{"compound": "LiPdAg3", "space_group": "C2/c", "method": "r2SCAN+rVV10", "cell volume per atom [Å3/atom]": 15.8}
{"compound": "FeNaAs2O7", "space_group": "P21/c", "method": "HSE06", "cell volume per atom [Å3/atom]": 13.0}
{"compound": "Ga2Cu2Pa", "space_group": "P4/nmm", "method": "r2SCAN-L", "cell volume per atom [Å3/atom]": 16.9}
{"compound": "V3BiO9", "space_group": "C2", "system": "treated as non-magnetic", "method": "r2SCAN", "cell volume per atom [Å3/atom]": 15.1}